[ωB97M-V//r2SCAN+rVV10] SiMe3(NMe2) adsorbed on amorphous SiO2 with 4.1 OH per nm², molecular adsorption, coverage 0.69 nm⁻² (remark: the same calculation in r2SCAN+rVV10 missed its lab check; one small patch, and a learned potential made the glass; the surface is metastable, as it has a lower form): adsorption energy, negative when adsorption is favourable = -1.03 eV